First-principles data

At the HSEsol level, AsTaY [I4/mmm, no. 139] (biaxially strained by +0.75% in the (001) plane) shows a volume of 20.0 Å³ per atom. At the HSE06 level, MoRuGe [P-6m2] shows an energy of formation of -0.19 eV per atom.